Calculations on tetragonal InSc4N5 (space group No. 87) with GAM yield a volume of 12.0 Å³/atom.
Calculations on MgLaCu2Zn2 (space group P-3m1) with rev-vdW-DF2 yield a formation energy of -0.24 eV/atom.
Calculations on orthorhombic WMo2TaN4 (space group No. 38) with PET-OMat-S (machine-learned potential) yield a transverse speed of sound in a polycrystal of 3.681 km/s and an elastic Debye temperature of 560.4 K.
Calculations on BaPt4In (space group F-43m) with GGA-PBEsol (remark: without LO-TO splitting) yield a highest zone-center phonon frequency of 204 cm-1.
Calculations on YLuV2O8 (space group I-4) with AM05 yield a mean electron effective mass of 2.45 m_e.
With LDA (VWN), we obtain for tetragonal PdLiH (space group No. 123) a density of states within about 0.2 eV of the Fermi level of 0.146 states/eV per atom.
Calculations on rhombohedral FeBiB2O6 (space group No. 148) (on the lattice of YFeB2O6) with r2SCAN-L yield a net magnetic moment of 0.50 μB/atom.
Calculations on rhombohedral W4C3 (space group No. 160) with HSE06 hybrid DFT (remark: doubtful: it includes the strain energy of another functional's geometry) yield a formation energy of 0.17 eV/atom.
With GGA-PBEsol, we obtain for rhombohedral Hg2STe (space group No. 160) (remark: without LO-TO splitting) a highest zone-center phonon frequency of 261 cm-1.
With PBEsol+U+SOC, we obtain for monoclinic Mn2Pb2S3Te (space group No. 6) (remark: not the ground state) a calculated band gap of 0.82 eV.
Calculations on hexagonal TiP (space group No. 187) with HSE06 hybrid DFT yield a net magnetic moment of 0.45 μB/atom.
Calculations on PtCo2 (space group Cmcm) with PET-OMat-S (machine-learned potential) (remark: without LO-TO splitting) yield a highest zone-center phonon frequency of 240 cm-1.
Calculations on Li2GaAlSe2S2 (space group C2) with MACE-MPA-0 (machine-learned potential) yield a lowest optical phonon at the zone centre (negative if imaginary) of 89.22 cm⁻¹.
With GGA-PBEsol, we obtain for tetragonal CuAgCoTi (space group No. 99) (at 8 GPa) a volume of 12.9 Å³/atom.
Calculations on tetragonal ZrSc2CuO (space group No. 123) with HSE06 hybrid DFT (remark: without LO-TO splitting) yield a highest zone-center phonon frequency of 535 cm-1.
With r2SCAN meta-GGA, we obtain for orthorhombic IrRu3 (space group No. 25) a phonon-limited resistivity at 300 K of 7.5 μΩ cm.
Calculations on rhombohedral Hg5S2SeTe2 (space group No. 160) with r2SCAN meta-GGA yield a density of 7.658 g/cm³, a mean distance to the nearest neighbour of 2.666 Å, a lattice constant a of 4.410 Å, a lattice constant c of 54.13 Å and a mean distance from the Hg site to its 4 nearest neighbours of 2.707 Å.
With GGA-PBEsol, we obtain for tetragonal PdRb2F5 (space group No. 123) (+1.2% biaxial strain in the (100) plane) a lowest optical phonon at the zone centre (negative if imaginary) of 41.83 cm⁻¹.
Experiment gives WN (phase not stated) a Young's modulus of 390 GPa (single crystal). With GGA-PBEsol, we obtain for delta-WN (space group No. 187) a density of states within about 0.4 eV of the Fermi level of 0.516 states/eV per atom, a shear modulus (Hill average) of 180.4 GPa, a Young's modulus (Hill average) of 471.6 GPa, an elastic constant C11 of 685.1 GPa, an elastic constant C12 of 207.9 GPa and an elastic constant C13 of 285.2 GPa.
Calculations on tetragonal Au2YSi2 (space group No. 139) (+4.5% shear strain between [110] and [001]) with r2SCAN meta-GGA (remark: without LO-TO splitting) yield a highest zone-center phonon frequency of 483 cm-1.
Calculations on orthorhombic Hg4Se3S (space group No. 38) (-3% uniaxial strain along [010]) with GGA-PBEsol yield an energy relative to the unstrained cell of 3.038 meV/atom and a uniaxial stress, positive in tension of -1.062 GPa.
Calculations on hexagonal Zn3La (space group No. 194) with HSE06 hybrid DFT yield a density of states within about 0.2 eV of the Fermi level of 0.562 states/eV per atom.
With OFR2, we obtain for hexagonal RuWHfC (space group No. 187) a volume of 13.7 Å³/atom.
With GGA-PBEsol, we obtain for orthorhombic Sn3ZrO8 (space group No. 47) a bulk modulus of 195 GPa.
Calculations on cubic Fe3Mn (space group No. 221) with GGA-PBEsol (remark: doubtful) yield a net magnetic moment of 0.00 μB/atom.
Calculations on cubic AlTa (space group No. 198) (on the lattice of TaSi) with rMS-RPBEl yield a density of states within about 0.2 eV of the Fermi level of 0.743 states/eV per atom.
Calculations on tetragonal AlCuBe2S4 (space group No. 121) with MVS yield a calculated band gap of 2.80 eV.
With HSE06 hybrid DFT, we obtain for tetragonal In2AlMg (space group No. 119) (+3% biaxial strain in the (001) plane) (remark: doubtful) an energy relative to the unstrained cell of 12.30 meV/atom.
Calculations on ScPtCo2 (space group P4/mmm) (at 10 GPa) with PBEsol+SOC yield a net magnetic moment of 0.67 μB/atom.
With r2SCAN meta-GGA, we obtain for monoclinic Rb3Cs2H5 (space group No. 12) a volume of 29.6 Å³/atom.
Calculations on monoclinic Ga2Ag2Te3S (space group No. 5) with GGA-PBEsol yield a mean electron effective mass of 0.06 m_e.
With PET-OMat-S+D3(BJ) (machine-learned potential), we obtain for In4AlSb5 (space group I-4m2) (+0.75% shear strain between [110] and [001]) an energy relative to the unstrained cell of 0.176 meV/atom and a shear stress of 0.206 GPa.